The band of the bend of SiH bonded to Ge and two Si (2 modes per cell) at the reacting site after the step Si2H6(g) → Si2H5* + H* (at two bonded surface atoms (bare Ge and bare Ge)) on Si(110) covered with hydrogen except at the reacting site (1.3 nm² supercell) was studied in r2SCAN+rVV10 (remark: the product may have lower forms), where its intensity-weighted centroid of the harmonic frequencies equals 630 cm⁻¹ and its harmonic band position after H → D exchange equals 472 cm⁻¹.
pseudomorphic Mo on V(100) was studied in DFT (PBEsol) (remark: the same calculation in r2SCAN+rVV10 missed its lab check on wetting), where its wetting energy per atom for monolayer 1 (relative to unstrained bulk metal, negative if wetting is favorable) equals 0.23 eV, its incremental formation energy per atom of layer 2 vs. unstrained bulk metal equals 0.16 eV, its incremental formation energy per atom of layer 3 vs. unstrained bulk metal equals 0.22 eV, its surface energy change Δγ at 1 ML, with the film metal referenced to its bulk equals 0.43 J/m², its first-layer binding energy per atom with respect to isolated gas-phase atoms (positive if bound) equals 6.89 eV and its energy per atom to bury the first monolayer beneath the top substrate layer equals -0.20 eV.
The etch step (*NH)(*O)2SiF + HF(g) + HF(g) → (*NH)(*O)SiF2 + *OH + HF(g) (HF breaking the Si-O back bond, with a second HF as the proton's relay; NH in place of one of the site's O neighbours) on (101)-oriented α-cristobalite SiO2 with 4.9 single surface silanol groups per square nanometer (1.63 nm² supercell) was studied in r2SCAN+rVV10 (remark: not checked against measurements), where its co-adsorption energy of the two reactant molecules (negative if bound) equals -1.27 eV, its ΔE_rxn with reactants and products at infinite separation equals 0.11 eV, its ΔE_rxn (separated reactants → separated products, best site found) equals -0.42 eV and its energy of the adsorbed products relative to the separated reactants equals -0.42 eV.
Within transition-state theory on r2SCAN+rVV10, the reaction O-H* + Ru(EtCp)(dmpd) → O-Ru(dmpd)* + EtCpH (Ru(EtCp)(dmpd) = (2,4-dimethylpentadienyl)(ethylcyclopentadienyl)ruthenium) on amorphous Al2O3 with 7.2 OH per 100 Å² of surface (at a gas pressure of 10 Pa, in a 1.11 nm² simulation cell) (remark: this method missed its lab check on sticking probabilities; crowded by its periodic images; one patch of a glass that a learned potential made; the slab has a lower form; with estimated vibrations) is found to have a log10(A / s⁻¹) for the reaction from the adsorbed state at 250 °C of 11.7 and a log k (base 10, k in s⁻¹) for the surface reaction from the adsorbed state at 250 °C of -4.4.
Migration of the N interstitial in Pd2Si (P-62m, no. 189) was studied in r2SCAN+rVV10 on rescaled r2SCAN geometries (remark: not checked against measurements), where its diffusion barrier along [001] without ZPE correction equals 1.13 eV and its activation energy for migration parallel to [001] including r2SCAN zero-point energy equals 1.15 eV.
an isolated Ba⁰–Os⁰ atom pair (lowest state identified, atoms colliding head-on, vs. initial relative kinetic energy) was studied in scalar-relativistic MP2 (remark: not checked against measurements; less sure, as one determinant describes the pair poorly), where its closest-approach distance at 300 eV equals 1.020 Å.
Within HSE06 ΔSCF, a C atom (bonded to 4 Si at 1.88 to 1.98 Å; 2.0 Å from the defect's centre; 1.3 Å into the 4H-SiC from the interface at the Si face (0001) of 4H-SiC) at a Si dangling bond (backed by three C) (charge -1; 0.5 Å into the 4H-SiC from the interface at the Si face (0001) of 4H-SiC) in a stack of SiO2/4H-SiC (polar faces, model 2) (remark: atoms' shifts narrowly missed their lab check; one small model of the interface) is found to have a ΔBE(C 1s) vs. the interior average of defect-free 4H-SiC of -0.66 eV.
an antiparallel PtSe2/ZrS2 heterobilayer with AbC AcB stacking (PtSe2 on top) (sites labeled bottom to top, uppercase for anions and lowercase for cations, strained to the same lattice parameter) was studied in optB86b-vdW (remark: not checked against measurements; sensitive to the choice of valence shells), where its spacing of the atomic planes bounding the van der Waals gap equals 2.990 Å.
Within r2SCAN-D4//ωB97X-D3(BJ), electron-induced dipolar dissociation (DD) of an isolated Cd(OH) molecule into Cd⁺ and [OH]⁻ (remark: not checked against measurements) is found to have a 0 K thermochemical limit for the reaction of 8.74 eV.
Within RPBE ΔSCF on r2SCAN+rVV10 geometries, an N atom (bonded to 2 C and Si, and to Mo of the surface) of intact adsorbed SiH3(NiPr2) on bare Mo(110) (coverage 0.89 per nm²) (remark: not checked against measurements; at best metastable, as a reacted form is lower) is found to have a N 1s binding energy shift relative to N bonded to 2 C and Si in gas-phase SiH3(NiPr2), with the work function of the adsorbate-free surface added of -0.49 eV.
Within a collision-limit estimate on ωB97M(2)//PBE0-D3(BJ), the gas-phase reaction W(PF3)3 → W(PF3)2 + PF3 (remark: not checked against measurements) is found to have a log10 of an upper bound on the high-pressure rate constant in s⁻¹ at 200 °C of -10.7, a log10 of an upper bound on the high-pressure rate constant in s⁻¹ at 300 °C of -5.1 and a log10 of an upper bound on the high-pressure rate constant in s⁻¹ at 400 °C of -1.2.
the coincidence interface of Rh(111) with Ta-terminated WC-type TaN(0001) (16:13 lattice match, 13.9° rotation, strains of 1.5% and 1.5% in TaN) was studied in DFT (PBEsol) (remark: not checked against measurements; an idealized interface), where its W_sep, cleavage plane in Rh behind its interfacial layer equals 3.85 J/m².